First-principles data

r²SCAN run on La₂NP (space group R-3m), +1% biaxial strain parallel to (0001) finished: E(ε) − E(0) = 2.436 meV atom⁻¹, average of the two in-plane principal stresses (tension taken as positive) = 1.715 GPa
revPBE+D3(BJ) run on carobbiite (KF), -1% uniaxial strain parallel to [001] finished: E(ε) − E(0) = 0.429 meV atom⁻¹, stress along the uniaxial loading direction (positive for tension) = -0.754 GPa
PBE run on W2MoO9 (space group Cmmm), +2% biaxial strain in the (010) plane (remark: doubtful) finished: E(ε) − E(0) = 16.24 meV atom⁻¹
LDA run on MoWS₂Se₂ (space group P-6m2), biaxially strained by -4.5% in the (0001) plane, cell otherwise fixed finished: E(ε) − E(0) = 72.81 meV atom⁻¹, average of the two in-plane principal stresses (tension taken as positive) = -15.40 GPa
PBEsol run on Ti₂ZrBa₃O₉ (space group P4/mmm), biaxially strained by +1% in the (001) plane, cell otherwise fixed finished: E(ε) − E(0) = 2.990 meV atom⁻¹, average of the two in-plane principal stresses (tension taken as positive) = 3.904 GPa
PBEsol run on GeSi₃ (space group Pmn2₁), +1.5% biaxial strain parallel to (001) finished: E(ε) − E(0) = 4.430 meV atom⁻¹, average of the two in-plane principal stresses (tension taken as positive) = 2.287 GPa
r²SCAN run on Cu₅In₃O₄ (space group C2), +1% biaxial strain parallel to (001) finished: E(ε) − E(0) = 0.242 meV atom⁻¹, average of the two in-plane principal stresses (tension taken as positive) = 0.310 GPa
CHGNet 0.3.0 (machine-learned potential) run on oxyvanite (V₃O₅), -1% biaxial strain parallel to (001) finished: E(ε) − E(0) = 0.888 meV atom⁻¹, average of the two in-plane principal stresses (tension taken as positive) = -1.414 GPa